First-principles data

With PBEsol on rescaled r2SCAN geometries, we obtain for a free-standing 0.72 nm thick (110) film of Al3Sc [Pm-3m] (5 atomic layers, both faces Al-terminated, with 4.2 Cl atoms/nm² adsorbed in an ordered layer on the top face) a density of states at the Fermi level (per atom of the conductor) of 0.405 states/(eV atom).
With harmonic transition-state theory on rev-vdW-DF2, we obtain for the dissociation of adsorbed Mo(NH)F3 into adsorbed Mo(NH)F2 and F on Mo/N-terminated β-Mo2N(001) (remark: this method missed its lab check on barriers) a log10 of the forward rate constant in s⁻¹ (200 °C) of 2.6, a log10 of the forward rate constant in s⁻¹ (300 °C) of 4.6, a log10 of the forward rate constant in s⁻¹ (400 °C) of 5.9 and a log10 of the backward rate constant in s⁻¹ (300 °C, per site at unit coverages) of 7.5.
With HSE06, we obtain for an O vacancy holding two H (charge +1; as H2; the missing O was bonded to 2 In and 2 Zn; nearest metals In at 2.1 Å, Zn at 2.3 Å, In at 2.6 Å, Zn at 3.0 Å and Ga at 3.4 Å) in a-In–Ga–Zn–O with cation ratio In:Ga:Zn = 1:1:2 (remark: not checked against measurements; a learned potential made the glass; it may ionize in a larger cell) an energy relative to the mean of the two neighbouring charge states (positive if this form is never stable) of 1.68 eV.
Calculations on a parallel vdW bilayer with the lower MoS2 layer on AbA sites and the upper WS2 layer on CaC sites (site order bottom to top, uppercase = anion, coherently strained layers, symmetric double-gate doping, Tel = 300 K, fixed ions) with rev-vdW-DF2 with spin-orbit coupling (remark: not checked against measurements) yield a share of the carriers on layer 1 from the bottom with 0.3×10¹³ electrons per cm² of 0.75, a share of the carriers on layer 2 from the bottom with 0.3×10¹³ electrons per cm² of 0.25, a share of the carriers on layer 1 from the bottom with 1×10¹³ electrons per cm² of 0.69, a share of the carriers on layer 2 from the bottom with 1×10¹³ electrons per cm² of 0.31, a share of the carriers on layer 1 from the bottom with 3×10¹³ electrons per cm² of 0.62 and a share of the carriers on layer 2 from the bottom with 3×10¹³ electrons per cm² of 0.38.
With r²SCAN, we obtain for Al_i in Si-rich a-SiN:H with 13 at.% H (charge state +3, ground-state site in each structural model, averaged over models) (remark: the glass is a bond-switching model) a net spin moment of 0 μB.
Calculations on the reaction ReO2F3(g) → ReO2F2(g) + F(g) with B2GP-PLYP-D3(BJ)//ωB97X-D3(BJ) (remark: not checked against measurements) yield a bond dissociation energy at 0 K of 4.25 eV.
With r2SCAN-D4//PBE0-D3(BJ), we obtain for the gas-phase reaction Ge(NH2)2(NMe2)2 → Ge(NH2)2(NMe2) + NMe2 (remark: not checked against measurements) a bond dissociation enthalpy at 298 K of 266.8 kJ/mol.
With RPBE, we obtain for a single Ru adatom on the hcp Ru (10-12) surface (in a larger cell of 128 sites, ideal cut, lowest-energy termination) (remark: not checked against measurements; uses lower magnetic states in which it wasn't relaxed) a formation energy (against the bulk) of 0.43 eV.